Simulation summary

[PBEsol on HSE06 geometries] β-gallium sesquioxide, Re at the Ga position, charge +3, spin 1/2, on the Ga site with 6 O at a mean 2.00 Å, about Cs symmetry, nucleus: Ga with 4 O at 1.81 to 1.94 Å, 3.53 Å from the atom with the most spin, mean of 2 alike: e²qQ/h for ⁶⁹Ga = 30.4 MHz, spin-up minus spin-down electron count in the atom's Voronoi cell = 0.002 electrons
[DD-PBE0 on HSE06 geometries] wurtzite gallium mononitride (space group P63mc), F at an interstitial site neighboring Mg at the Ga position, charge -1, spin 1/2, about Cs symmetry, nucleus: Ga with 4 N at 1.94 to 1.95 Å, 4.15 Å from the atom with the most spin, mean of 2 alike: e²qQ/h for ⁶⁹Ga = -1.35 MHz, spin-up minus spin-down electron count in the atom's Voronoi cell = 0.003 electrons
[r²SCAN on HSE06 geometries] monoclinic zirconium(IV) oxide, vacant O site neighboring Ga at the Zr position, charge 0, spin 1/2, on the O site with 3 Zr at a mean 2.09 Å, about C1 symmetry, nucleus: Ga with 5 O at 1.91 to 2.10 Å, part of the defect, 4.29 Å from the atom with the most spin (remark: this charge is never the stable one): e²qQ/h for ⁶⁹Ga = 27.3 MHz, spin-up minus spin-down electron count in the atom's Voronoi cell = 0.114 electrons
[HSE06] argutite (germanium(IV) oxide), Ga at the Ge position neighboring Al at the Ge position, charge -1, spin 1/2, about Cs symmetry, nucleus: Ga with 6 O at 1.89 to 2.05 Å, part of the defect, 2.05 Å from the atom with the most spin: e²qQ/h for ⁶⁹Ga = -13.8 MHz, asymmetry parameter η = 0.59, spin-up minus spin-down electron count in the atom's Voronoi cell = -0.006 electrons, s contribution to the site's PAW-sphere spin magnetisation = -0.002 electrons, spin-up minus spin-down p occupation in the atom's PAW sphere = -0.005 electrons, d-projected spin magnetization within the atom's PAW sphere = -0.001 electrons
[DD-PBE0 on HSE06 geometries] InGaZnO4 (indium gallium zinc oxide) (space group P2/m), Rh at the Ga position, Ga and Zn ordered in rows, charge 0, spin 1, about Cs symmetry, nucleus: Ga with 5 O at 1.90 to 2.08 Å, 3.07 Å from the atom with the most spin: e²qQ/h for ⁶⁹Ga = 9.42 MHz, spin-up minus spin-down electron count in the atom's Voronoi cell = -0.002 electrons
[HSE06] cassiterite (tin(IV) oxide), Ga at the Sn position neighboring Ga at the Sn position, charge -1, spin 1/2, about Cs symmetry, nucleus: Ga with 6 O at 1.94 to 2.17 Å, part of the defect, 2.17 Å from the atom with the most spin: e²qQ/h for ⁶⁹Ga = 12.1 MHz, asymmetry parameter η = 0.67, spin-up minus spin-down electron count in the atom's Voronoi cell = -0.006 electrons, s contribution to the site's PAW-sphere spin magnetisation = -0.002 electrons, spin-up minus spin-down p occupation in the atom's PAW sphere = -0.005 electrons, d-projected spin magnetization within the atom's PAW sphere = -0.001 electrons
[DD-PBE0 on HSE06 geometries] alpha-quartz silicon(IV) oxide (space group P3221), Ga at the Si position neighboring Ga at the Si position, charge -1, spin 1/2, about C1 symmetry, nucleus: Ga with 4 O at 1.78 to 1.90 Å, part of the defect, 1.9 Å from the atom with the most spin: e²qQ/h for ⁶⁹Ga = 36.0 MHz, spin-up minus spin-down electron count in the atom's Voronoi cell = -0.005 electrons